1. surface step NH₃* + O* → NH₂* + OH* on the Al-terminated (110) surface of D0_23 ZrAl₃: r²SCAN+rVV10//rev-vdW-DF2 (remark: not checked against measurements) reaction energy with each species adsorbed separately -0.49 eV
2. Nb(110) with 0.8 Br per nm² on its terrace, etch step *NbBr2 + *Br → NbBr3(g) (the Nb is an adatom, and takes Br from the terrace), 1.23 nm² cell: rev-vdW-DF2//r²SCAN+rVV10 (remark: not checked against measurements) ΔE_rxn before desorption of the products 0.38 eV